First-principles data

crystal & space group & functional & K$_0$ [GPa] \\
\hline
BaAg$_2$Zn$_2$ & I4/mmm & DFT-PBEsol & 55 \\
TaMo$_5$ & P$\bar{3}$m1 & PET-MAD-S 1.6 (machine-learned potential) & 176 \\
Sr$_2$Pt$_4$Si$_3$ & I$\bar{4}$m2 & PET-OMAD-S (machine-learned potential) & 118 \\
BeCd4S5 & I-4 & SevenNet-0 (machine-learned potential) & 57 \\
TaMo3Se6Te2 & P-6m2 & rVV10 & 44 \\
ordered Ca$_3$Sn$_{0.75}$Si$_{0.25}$O & P4/mmm & MACE-MPA-0 (machine-learned potential) & 60 \\
Na$_2$AgPO$_4$ & I$\bar{4}$2m & SevenNet-0 (machine-learned potential) & 55 \\
TiRhPtAu & I$\bar{4}$m2 & PET-MAD-S 1.6 (machine-learned potential) & 195 \\